{"formula": "FeAuBrCl3", "sg": "P1", "xc": "r²SCAN+U+rVV10", "hole mass (at 9° from b) [m_e]": 2.1, "hole mass (at 12° from the normal to the bc plane) [m_e]": 3.0, "hole mass (at 24° from [10−1]) [m_e]": 3.8}
{"formula": "Br1 H1 I1 Sm1", "sg": "R3m", "xc": "r²SCAN+rVV10", "hole mass (in the ab plane) [m_e]": 0.92, "hole mass (along c) [m_e]": 1.5}
{"formula": "Cd1 Sb1", "sg": "Pbca", "xc": "r²SCAN+rVV10", "hole mass (along c) [m_e]": 0.13, "hole mass (along a) [m_e]": 0.30, "hole mass (along b) [m_e]": 0.56, "observed": "hole mass 0.1 m_e (300 K)"}
{"formula": "KCdSbBr6", "sg": "P312", "xc": "r²SCAN+rVV10", "hole mass (in the ab plane) [m_e]": 7.1, "hole mass (along c) [m_e]": 2.6}
{"formula": "Pb1 Rb2 Se4 U1", "sg": "P2/m", "xc": "r²SCAN+rVV10", "hole mass (along b) [m_e]": 0.72}
{"formula": "C₂₂H₃₄MnN₆O₁₂", "sg": "P1̄", "xc": "r²SCAN+rVV10", "hole mass (at 3° from a) [m_e]": 12}
{"formula": "Ba10 Bi9 O30 Y1", "sg": "P1̄", "xc": "r2SCAN meta-GGA", "hole mass (at 14° from [011]) [m_e]": 0.62, "hole mass (at 12° from the normal to the bc plane) [m_e]": 0.65, "hole mass (at 9° from [01−1]) [m_e]": 2.5}
{"formula": "Ce1 Cl2 Cs2 S2", "sg": "I4/mmm", "xc": "r²SCAN+rVV10", "hole mass (in the ab plane) [m_e]": 0.47}
{"formula": "C11H12N4O3S", "sg": "P-1", "xc": "r²SCAN+rVV10", "hole mass (at 20° from [1−11]) [m_e]": 1.7, "hole mass (at 21° from the normal to the bc plane) [m_e]": 3.1, "hole mass (at 17° from [10−1]) [m_e]": 4.2}
{"formula": "C8H2I3NO4Pb", "sg": "P31", "xc": "r²SCAN+rVV10", "hole mass (in the ab plane) [m_e]": 2.2, "hole mass (along c) [m_e]": 4.0}
{"formula": "Ag1 Cl4 K1 Sr1", "sg": "P2₁/m", "xc": "r²SCAN+rVV10", "hole mass (along b) [m_e]": 0.85, "hole mass (at 2° from a) [m_e]": 16, "hole mass (at 2° from the normal to the ab plane) [m_e]": 19}
{"formula": "ordered W₀.₅Mo₀.₅Se₀.₅S₁.₅", "sg": "P6̄m2", "xc": "r²SCAN+rVV10", "hole mass (in the ab plane) [m_e]": 0.69, "hole mass (along c) [m_e]": 1.1}
{"formula": "Eu2 Nb1 O7 Sc1", "sg": "Imma", "xc": "r2SCAN meta-GGA", "hole mass (along b) [m_e]": 1.4, "hole mass (along a) [m_e]": 2.8, "hole mass (along c) [m_e]": 2.8}
{"formula": "Np3 O9 Rb1", "sg": "Pm", "xc": "r2SCAN meta-GGA", "hole mass (along b) [m_e]": 1.4, "hole mass (at 7° from [101]) [m_e]": 23}
{"formula": "fergusonite LuTaO₄", "sg": "C2/c", "xc": "r2SCAN meta-GGA", "hole mass (at 23° from the normal to the bc plane) [m_e]": 1.2, "hole mass (at 23° from c) [m_e]": 3.6, "hole mass (along b) [m_e]": 6.2}
{"formula": "Sr3IO6", "sg": "R-3", "xc": "r2SCAN meta-GGA", "hole mass (in the ab plane) [m_e]": 3.0, "hole mass (along c) [m_e]": 3.1}